Simulation summary

- perovskite-type KTaO3, (001) film at +2% biaxial strain, space group Amm2: DFT (PBEsol) (remark: not checked against measurements) lowest zone-center optical phonon (20-atom cell, no LO-TO splitting) 81 cm-1, highest zone-center optical phonon (20-atom cell, no LO-TO splitting) 897 cm-1
- H–O bond cleavage in adsorbed OH, leaving H* and O*, on Al3Ta(110) with Al termination: harmonic transition-state theory on optB88-vdW//rev-vdW-DF2 (remark: the same calculation in rev-vdW-DF2 missed its lab check on barriers; a lower minimum than the products' lies just after the saddle) log10 of the backward rate constant in s⁻¹ (300 °C, per site at unit coverages) 3.9